Simulation summary

Al2 Ca1 Ni3 (#191); vdW-DF3-opt1; c44: 73.52 GPa; ν_VRH: 0.250; aggregate compressional wave velocity VP: 6.409 km/s; transverse acoustic velocity vT in polycrystalline form: 3.700 km/s; Debye temperature from elastic constants: 499.1 K
Ta3NbMo2 (P4/mmm); MACE-MPA-0 (machine-learned potential); c44: 36.81 GPa; ν_VRH: 0.386; aggregate compressional wave velocity VP: 4.850 km/s; transverse acoustic velocity vT in polycrystalline form: 2.089 km/s; Debye temperature from elastic constants: 271.4 K
PbFCl-type lanthanum fluoride selenide (#129); PET-MAD-S 1.6 (machine-learned potential); c44: 31.96 GPa; ν_VRH: 0.317; aggregate compressional wave velocity VP: 4.462 km/s; transverse acoustic velocity vT in polycrystalline form: 2.308 km/s; Debye temperature from elastic constants: 280.2 K
Ba1 La1 Pt2 Zn2 (#164); BLYP; c44: 21.41 GPa; ν_VRH: 0.372; aggregate compressional wave velocity VP: 3.118 km/s; transverse acoustic velocity vT in polycrystalline form: 1.408 km/s; Debye temperature from elastic constants: 159.4 K
SiGe5 (P63mc); PET-OMAD-S (machine-learned potential); c44: 38.28 GPa; ν_VRH: 0.242; Vickers hardness (empirical model): 6.625 GPa; aggregate compressional wave velocity VP: 5.144 km/s; transverse acoustic velocity vT in polycrystalline form: 3.001 km/s; Debye temperature from elastic constants: 352.4 K
C5 Mo2 Si2 Ti1 (#156); PET-MAD-S 1.6 (machine-learned potential); c44: 51.43 GPa; ν_VRH: 0.319; aggregate compressional wave velocity VP: 7.892 km/s; transverse acoustic velocity vT in polycrystalline form: 4.069 km/s; Debye temperature from elastic constants: 596.1 K
ordered SrCuGe0.5Si0.5 (#99); PET-OMat-S (machine-learned potential); c44: 30.09 GPa; ν_VRH: 0.234; aggregate compressional wave velocity VP: 4.096 km/s; transverse acoustic velocity vT in polycrystalline form: 2.413 km/s; Debye temperature from elastic constants: 282.4 K
C4 Si1 Ta1 Zr2 (#156); MACE-MPA-0 (machine-learned potential); c44: 31.37 GPa; ν_VRH: 0.386; aggregate compressional wave velocity VP: 5.764 km/s; transverse acoustic velocity vT in polycrystalline form: 2.481 km/s; Debye temperature from elastic constants: 342.4 K